1. lithium hexafluoroplumbate in P-31m, #162, (10-10) facet: DFT (r2SCAN) surface energy per unit area 0.37 J/m2
2. BaCaTe₄ in I422, #97, (112) facet: DFT (r2SCAN) surface energy per unit area 0.30 J/m2
3. Au₇Pd₅ in C2/m, #12, (20-1) facet: DFT (r2SCAN) surface energy per unit area 1.28 J/m2
4. CsH₃Li₂O₃ in P2₁/m, #11, (001) facet: DFT (r2SCAN) surface energy per unit area 0.15 J/m2
5. GaHf₂ in I4/mcm, #140, (112) facet: DFT (r2SCAN) surface energy per unit area 1.98 J/m2
6. H₂MgO₁₀P₂Sb₂ in P1, #1, (10-1) facet: DFT (r2SCAN) surface energy per unit area 0.44 J/m2
7. HfZrC in Imma, (011) surface: DFT (r2SCAN) surface energy per unit area 2.39 J/m2
8. Au₃In₃Nd in Pmmn, #59, (121) facet: DFT (r2SCAN) surface energy per unit area 0.77 J/m2
9. Ti2CoNi in Fm-3m, (110) surface: DFT (r2SCAN) surface energy per unit area 2.01 J/m2
10. C₂LuNi in Cm, #8, (010) facet, ISPIN = 1: DFT (r2SCAN) surface energy per unit area 1.99 J/m2
11. Al₄Li₃Rh in Im-3m, #229, (321) facet: DFT (r2SCAN) surface energy per unit area 1.12 J/m2
12. LiO₄RbZn₃ in Cm, #8, (100) facet: DFT (r2SCAN) (remark: may be polar) surface energy per unit area 0.72 J/m2
13. SiW in P2₁3, #198, (221) facet: DFT (r2SCAN) surface energy per unit area 2.57 J/m2
14. Bi₂Hg₄Rb₃ in C2/m, #12, (31-3) facet: r2SCAN+rVV10 surface energy per unit area 0.42 J/m2
15. MgNa₄Se₆Si₂ in C2, #5, (010) facet: DFT (r2SCAN) surface energy per unit area 0.34 J/m2
16. CrCuSe₄Zr in Imma, #74, (001) facet: DFT (r2SCAN) surface energy per unit area 0.52 J/m2